First-principles data

crystal & space group & system & theory & remark & log10 of the diffusivity in m²/s (100 °C) & log10 of the diffusivity in m²/s (400 °C) & log10 of the diffusivity in m²/s (800 °C) & activation energy of diffusion (Arrhenius slope at 400 °C) [eV] & log10 of the diffusion prefactor D0 in m²/s (400 °C) \\
\hline
tetragonal Ti2N & P42/mnm & diffusion of interstitial B, in the slowest direction, within the (001) plane & r2SCAN+rVV10 + harmonic transition-state theory on rescaled r2SCAN geometries and vibrations & not checked against measurements; one saddle of the network is mostly a move of host atoms, with an assumed prefactor & -44.3 & -27.9 & -20.3 & 2.72 & -7.5 \\
orthorhombic Mo2C & Pbcn & diffusion of interstitial S, at rest S takes a site of C and pushes that atom out, in the slowest direction, along [010] & RPBE + harmonic transition-state theory on rescaled r2SCAN geometries and vibrations & not checked against measurements; the lowest interstitial has a host atom off its site, which may take a high barrier to reach; in the undisturbed crystal it would dissolve less, bind to vacancies more strongly and perhaps move faster; one saddle of the network is mostly a move of host atoms, with an assumed prefactor; most of the impurity would be trapped at vacancies, so a measured diffusivity would be lower; reaching this path from the most stable site may cost more & -40.2 & -25.4 & -18.6 & 2.45 & -7.1 \\